With DFT-LDA, we obtain for Ga$_2$ZnCu$_2$Se$_3$S$_2$ (Cm, monoclinic) an enthalpy of formation of -0.59 eV per atom. With HSE12s+SOC, we obtain for Pd$_2$Ca$_3$As$_4$ (001) (C2/m, monoclinic) (film thickness 16.1 Å) a computed band gap of 0.00 eV. Calculations on Ru7Ge2Si5 (P4/mmm) with LDA (VWN) yield an electronic density of states near the Fermi level (within about 0.4 eV) of 0.186 states/eV per atom. With GGA-PBEsol, we obtain for HfZr3Pd2 (P4mm) (remark: without LO-TO splitting) a top zone-centre optical mode of 225 cm^-1. Calculations on BaIr2GaSn (P4/nmm) with HSE yield a computed band gap of 0.00 eV. With r²SCAN, we obtain for In4AlGaF12 (C2/m) an atomic volume of 14.1 Å^3/atom. With HSE, we obtain for the (001) surface of LaBrI2 (P21/m) (22.5 Å film) an electron affinity of 3.51 eV. With optB86b-vdW, we obtain for a thin (100)-oriented layer of Sn$_4$Ir (thickness of about 13 Å, with substitution of the outermost Sn by Ge) an electronic density of states near the Fermi level (within about 0.2 eV) of 0.458 states/eV per atom.